DFT results

a dielectric-dependent hybrid with spin–orbit coupling gives the interface of Pb0.5Sr0.5TiO3 with Sr0.5Pb0.5Zr0.5Ti0.5O3 on a (001) Sr0.5Pb0.5Zr0.25Ti0.75O3 substrate (remark: this method failed a lab check: barrier for electrons) an electron barrier from Pb0.5Sr0.5TiO3 into Sr0.5Pb0.5Zr0.5Ti0.5O3 of 0.649 eV.
HSE06 with spin–orbit coupling gives the interface of AlSb0.1875As0.8125 with AlAs on a (110) AlSb0.1875As0.8125 substrate an electron barrier from AlSb0.1875As0.8125 into AlAs of 0.0237 eV, a hole barrier from AlSb0.1875As0.8125 into AlAs of 0.247 eV, a computed E_g(AlSb0.1875As0.8125) of 1.65 eV and a computed E_g(AlAs) of 1.92 eV.
HSE06 with spin–orbit coupling predicts that In0.5625Ga0.4375As/In0.5625Al0.4375As0.75P0.25 on InP(001) has an electron barrier from In0.5625Ga0.4375As into In0.5625Al0.4375As0.75P0.25 of 0.553 eV, a hole barrier from In0.5625Ga0.4375As into In0.5625Al0.4375As0.75P0.25 of 0.326 eV, a computed E_g(In0.5625Ga0.4375As) of 0.601 eV and a computed E_g(In0.5625Al0.4375As0.75P0.25) of 1.48 eV.
HSE06 with spin–orbit coupling predicts that In0.5625Al0.25Ga0.1875As/InP on InP(001) has an electron barrier from In0.5625Al0.25Ga0.1875As into InP of 0.0805 eV, a hole barrier from In0.5625Al0.25Ga0.1875As into InP of 0.322 eV, a computed E_g(In0.5625Al0.25Ga0.1875As) of 0.981 eV and a computed E_g(InP) of 1.38 eV.